We ran PBEsol ΔSCF on r2SCAN+rVV10 geometries on a Nb atom (in Cl4Nb; bonded to 4 Cl, and to 3 O of the surface) of reacted NbCl5 (split into Cl4Nb (on Al and O) and Cl (on Al)) on bare α-Al2O3(0001) (coverage 0.73 per nm²) (remark: not checked against measurements; other products may be lower; less sure, as electrons probably drifted into a level that the hole pulls down; less sure for a transition metal in a compound) and found that its Nb 3d5/2 core-level shift with respect to Nb bound to 5 Cl atoms in gaseous NbCl<sub>5</sub> is -1.94 eV.
When a Nb atom (bonded to 5 N) of gaseous pentakis(dimethylamido)niobium (Nb(NMe2)5) (free molecule) is calculated with HSE06 ΔSCF on r2SCAN+rVV10 geometries (remark: its lab check passed, but lacked some of these elements; less sure for a transition metal in a compound), the Nb 3d5/2 core-level shift with respect to Nb bound to 5 Cl atoms in gaseous NbCl<sub>5</sub> is -4.57 eV.
We ran r2SCAN ΔSCF on r2SCAN+rVV10 geometries on a Nb atom (bonded to 5 Cl, and to O of the surface) of intact adsorbed NbCl5 on amorphous SiO<sub>2</sub> surface with OH at an areal density of 4.1 nm⁻² (adsorption density 0.69 nm⁻²) (remark: not checked against measurements; one small patch, and a learned potential made the glass; the surface is metastable, as it has a lower form; less sure for a transition metal in a compound) and found that its Nb 3d5/2 core-level shift with respect to Nb bound to 5 Cl atoms in gaseous NbCl<sub>5</sub> is -0.91 eV, its initial-state term of ΔE<sub>B</sub>(Nb 3d5/2) relative to Nb attached to 5 Cl in NbCl<sub>5</sub> gas is -0.24 eV and its Nb 3d5/2 BE shift due to final-state effects, referenced to Nb with 5 bonded Cl neighbors in NbCl<sub>5</sub> vapor is -0.67 eV.